Computed values

Q: What does r2SCAN+rVV10 give for a short-circuited Al(001)/wurtzite Al<sub>0.67</sub>Sc<sub>0.33</sub>N(0001)/Al(001) capacitor (8 cation monolayers, chemically ordered with zigzag rows of the minor cation, single-domain state, abrupt contacts to fcc Al strained onto the film) (remark: not checked against measurements)?
A: The mean out-of-plane polar cation-anion offset in the bulk is 0.50 Å.

Task: estimate the r2SCAN+rVV10 result for a polar Pca2_1 ZrO<sub>2</sub>(001) slab between the N faces of two WN(0001) electrodes shorted together (single-domain slab with 8 cation planes, WN in the NiAs structure strained to fit it, atomically abrupt interfaces, polarization measured from the cubic fluorite structure) (remark: not checked against measurements).
Answer: mean out-of-plane polar cation-anion offset in the bulk 0.29 Å

Task: estimate the r2SCAN+rVV10 result for a shorted capacitor of wurtzite Al0.67Sc0.33N (0001) between Ti-ended TiN(111) electrodes (8 cation planes thick, ordered alloy with zigzag chains of the rarer cation, rock-salt TiN strained to fit the film, abrupt single-domain model, with 1 N added for each outermost cation at its top interface, polarized toward the top interface) (remark: not checked against measurements).
Answer: mean out-of-plane polar cation-anion offset in the bulk 0.50 Å

Task: estimate the r2SCAN+rVV10 result for a polar Pca2_1 Hf<sub>0.5</sub>Zr<sub>0.5</sub>O<sub>2</sub>(001) slab between the N faces of two VN(111) electrodes shorted together (single-domain ordered-alloy slab with 8 cation planes, rock-salt-structured VN strained to match it, abrupt contacts, P = 0 for cubic fluorite) (remark: not checked against measurements).
Answer: mean out-of-plane polar cation-anion offset in the bulk 0.29 Å

Q: What does r2SCAN+rVV10 give for a RhAl(001)/PbTiO<sub>3</sub>(001)/RhAl(001) capacitor (P4mm film, Rh-terminated electrodes) under short-circuit boundary conditions (16 cation planes thick, ending in TiO2 below and PbO above, CsCl-type RhAl strained to fit the film, abrupt single-domain model, polarized toward the top interface) (remark: not checked against measurements)?
A: The mean out-of-plane polar cation-anion offset in the bulk is 0.41 Å.

Task: estimate the r2SCAN+rVV10 result for a tetragonal BaTiO<sub>3</sub>(001) thin film (space group P4mm) with aluminum (001) top and bottom electrodes shorted together (16 cation planes thick, ending in TiO2 below and BaO above, fcc Al strained to fit the film, abrupt single-domain model, polarized away from the top interface) (remark: not checked against measurements).
Answer: mean out-of-plane polar cation-anion offset in the bulk 0.14 Å

Q: What does r2SCAN+rVV10 give for a metal-ferroelectric-metal stack of (001)-oriented Pca2_1 Hf<sub>0.5</sub>Zr<sub>0.5</sub>O<sub>2</sub> and Si-terminated CoSi<sub>2</sub>(001) at zero bias (4 cation layers thick, ordered alloy, fluorite-type CoSi<sub>2</sub> strained to match the film, abrupt interfaces, single domain, polarization referenced to cubic fluorite) (remark: not checked against measurements)?
A: The mean out-of-plane polar cation-anion offset in the bulk is 0.29 Å.